DFT results

## Si, bismuth–tellurium complex (BiSi–TeSi), charge 0, spin 1/2, about C3v symmetry, nucleus: Si with 4 Si at 2.35 to 2.36 Å, 3.87 Å from the atom with the most spin, mean of 3 alike
DD-PBE0 on HSE06 geometries results
remark: probably depends on the cell's size; the isotropic part lacks core polarization
isotropic hyperfine constant a(²⁹Si): -6.35 MHz
anisotropic ²⁹Si hyperfine constant b (A∥ = a + 2b): -0.78 MHz

## low quartz (SiO$_2$), nitrogen–sodium complex (N$_{O}$–Na$_{i}$), charge +1, spin 1/2, about C1 symmetry, nucleus: Si with 3 O at 1.59 to 1.63 Å and 1 N at 1.72 Å, 1.72 Å from the atom with the most spin
DFT-HSE06 results
remark: the isotropic part lacks core polarization
isotropic hyperfine constant a(²⁹Si): 37.4 MHz
anisotropic ²⁹Si hyperfine constant b (A∥ = a + 2b): 0.51 MHz

## 4H-SiC (space group P63mc), C on Si's site next to S on C's site, 4H polytype, charge +1, spin 1/2, on the hexagonal site of C and the quasi-cubic site of Si, about Cs symmetry, nucleus: Si with 4 C at 1.87 to 1.89 Å, 2.61 Å from the atom with the most spin, mean of 2 alike
DD-PBE0 on HSE06 geometries results
remark: the isotropic part lacks core polarization
isotropic hyperfine constant a(²⁹Si): -52.8 MHz
anisotropic ²⁹Si hyperfine constant b (A∥ = a + 2b): -2.68 MHz

## zinc-blende SiGe, cobalt interstitial (Co$_{i}$), an ordered alloy, charge 0, spin 3/2, about Td symmetry, nucleus: Si with 4 Ge at 2.40 Å, 7.21 Å from the atom with the most spin, mean of 4 alike
DD-PBE0 on HSE06 geometries results
remark: the isotropic part lacks core polarization
isotropic hyperfine constant a(²⁹Si): -3.17 MHz
anisotropic ²⁹Si hyperfine constant b (A∥ = a + 2b): -0.06 MHz

## ferroelectric orthorhombic HfO$_2$, silicon–zirconium complex (SiHf–ZrHf), charge +1, spin 1/2, about C1 symmetry, nucleus: Si with 6 O at 1.78 to 1.87 Å, part of the defect, 1.78 Å from the atom with the most spin
PBEsol on HSE06 geometries results
remark: the electron may be partly the host's own; the isotropic part lacks core polarization
isotropic hyperfine constant a(²⁹Si): 26.4 MHz
anisotropic ²⁹Si hyperfine constant b (A∥ = a + 2b): -0.48 MHz

## HfSiO$_4$ (space group I4$_1$/amd, tetragonal), boron–silicon complex (BSi–SiHf), charge 0, spin 1/2, about C1 symmetry, nucleus: Si with 4 O at 1.59 to 1.66 Å, 3.13 Å from the atom with the most spin
DFT-HSE06 results
remark: a lower, rearranged state exists; the isotropic part lacks core polarization
isotropic hyperfine constant a(²⁹Si): 7.32 MHz
anisotropic ²⁹Si hyperfine constant b (A∥ = a + 2b): 0.81 MHz

## Si$_2$N$_2$O (space group Cmc2$_1$, orthorhombic), nickel-on-silicon substitution (NiSi), charge +1, spin 5/2, about C1 symmetry, nucleus: Si with 1 O at 1.61 Å and 3 N at 1.71 to 1.74 Å, 3.09 Å from the atom with the most spin, mean of 2 alike
DD-PBE0 on HSE06 geometries results
remark: the isotropic part lacks core polarization
isotropic hyperfine constant a(²⁹Si): 5.53 MHz
anisotropic ²⁹Si hyperfine constant b (A∥ = a + 2b): -0.22 MHz

## β-Si$_3$N$_4$, phosphorus–titanium complex (PSi–TiSi), charge -2, spin 1/2, about C1 symmetry, nucleus: Si with 4 N at 1.68 to 1.75 Å, 3.1 Å from the atom with the most spin, the higher in isotropic coupling's size of 2 such
PBEsol on HSE06 geometries results
remark: the isotropic part lacks core polarization
isotropic hyperfine constant a(²⁹Si): -42.8 MHz
anisotropic ²⁹Si hyperfine constant b (A∥ = a + 2b): -1.68 MHz